[evGW0@r²SCAN] trigonal O8Si3Ti [P3m1, trigonal]: calculated band gap = 8.36 eV